trigonal Cd₂Hg₄S₅Te (P3, no. 143) / DFT-LDA (remark: doubtful: it includes the strain energy of another functional's geometry) / heat of formation: -0.35 eV atom⁻¹